First-principles data

crystal; space group; case; functional; remark; result
GaAlPSb; R3m; -1.5% biaxial strain in the (0001) plane; LDA; doubtful; density of states within about 0.2 eV of the Fermi level 0.037 states/eV per atom
SrNi2As2; P4/nmm; -; r2SCAN; -; density of states within about 0.2 eV of the Fermi level 0.624 states/eV per atom
PtHfSe₄; P3̄m1; -1.5% biaxial strain in the (0001) plane; rev-vdW-DF2; -; "density of states within about 0.2 eV of the Fermi level 0.106 states/eV per atom; energy relative to the unstrained cell 5.195 meV/atom; mean in-plane stress, positive in tension -2.381 GPa"
Si₇C; P4̄3m; +1.6% biaxial strain in the (111) plane; GFN1-xTB (tight binding); -; "density of states within about 0.2 eV of the Fermi level 0.140 states/eV per atom; energy relative to the unstrained cell 6.346 meV/atom; mean in-plane stress, positive in tension 3.287 GPa"